monoclinic Cd1 Mg1 Nb2 S7 (C2) by DFT-PBEsol → heat of formation -0.77 eV atom⁻¹
HgTl2PbBr4 (C2/m) by optB88-vdW → heat of formation -1.03 eV atom⁻¹
rhombohedral Be1 Mg3 S3 Te1 (R3m) by hybrid DFT (HSE06) → heat of formation -1.23 eV atom⁻¹
ZrSnS2Se2 (Cm) by DFT (LDA) (remark: doubtful: it includes the strain energy of another functional's geometry) → heat of formation -0.89 eV atom⁻¹
cubic Ir1 Nb1 Ta1 Ti1 (F4̄3m) by WC → heat of formation -0.49 eV atom⁻¹
In6As5N (P31m) by DFT (r2SCAN) → heat of formation -0.28 eV atom⁻¹
cubic Cs2 H6 Na1 Sc1 (Fm3̄m) by PET-MAD-S 1.6+D3(BJ) (machine-learned potential) → heat of formation -0.40 eV atom⁻¹
hexagonal Ag1 N2 Si1 Ti4 (P6̄m2) by DFT-PBEsol → heat of formation -1.21 eV atom⁻¹